Computed values

Formula	Symmetry	Method	Calculated band-gap energy [eV]
PbZnTe2	P-4m2	HSE	0.72